TlAcSeS [R3m] was studied in r2SCAN+rVV10, where its computed E_g^dir equals 2.35 eV and its computed E_gap with SO coupling equals 2.19 eV.

Within HSE, Ba(PF6)F [#2] is found to have a computed E_g^dir of 8.69 eV and a computed E_gap with SO coupling of 8.68 eV.

Within GW (G0W0 from r2SCAN), CdSiAsP [#9] is found to have a computed E_g^dir of 1.95 eV, a quasiparticle renormalization factor Z at the VBM of 0.77, a spectral weight of the quasiparticle peak at the CBM of 0.80, a computed E_gap with SO coupling of 1.93 eV and a computed smallest direct gap including spin–orbit coupling (SOC) of 1.93 eV.

Within r2SCAN+U, Fe4GeO8 [#12] is found to have a computed E_g^dir of 2.59 eV.

Within r2SCAN+rVV10, CsAcMgTe3 [#11] is found to have a computed E_g^dir of 2.34 eV and a computed E_gap with SO coupling of 2.11 eV.

Within GW (G0W0 from r2SCAN), LuScO3 [P63cm] is found to have a computed E_g^dir of 5.63 eV, a quasiparticle renormalization factor Z at the VBM of 0.78, a spectral weight of the quasiparticle peak at the CBM of 0.81, a computed E_gap with SO coupling of 5.48 eV and a computed smallest direct gap including spin–orbit coupling (SOC) of 5.48 eV.

Within HSE, MgSn(CO3)2 [R-3] is found to have a computed E_g^dir of 5.05 eV, a computed E_gap with SO coupling of 4.87 eV and a computed smallest direct gap including spin–orbit coupling (SOC) of 4.99 eV.

TlCaGaO4 [#63] was studied in r²SCAN, where its computed E_g^dir equals 1.12 eV and its computed E_gap with SO coupling equals 1.14 eV.

Within HSE, SrAgScS3 [#11] is found to have a computed E_g^dir of 1.73 eV and a computed E_gap with SO coupling of 1.62 eV.

Within r2SCAN+rVV10, C14H8Cl2F4Hg2O2 [#9] is found to have a computed E_g^dir of 3.78 eV and a computed E_gap with SO coupling of 3.77 eV.

La2MnCrO6 [#14] was studied in HSE, where its computed E_g^dir equals 2.52 eV.

Within HSE, Ba2IBrF2 [P4mm] is found to have a computed E_g^dir of 5.43 eV, a computed E_gap with SO coupling of 5.10 eV and a computed smallest direct gap including spin–orbit coupling (SOC) of 5.10 eV.

Pb2As2O7 [C2/m] was studied in HSE, where its computed E_g^dir equals 3.66 eV, its computed E_gap with SO coupling equals 3.38 eV and its computed smallest direct gap including spin–orbit coupling (SOC) equals 3.44 eV.

FeCl2F [Pnna] was studied in HSE, where its computed E_g^dir equals 2.74 eV.

Cs2Ga2As2O [C2/m] was studied in HSE, where its computed E_g^dir equals 1.80 eV and its computed E_gap with SO coupling equals 1.65 eV.

Within HSE, NaBa2CeF8 [#119] is found to have a computed E_g^dir of 4.70 eV.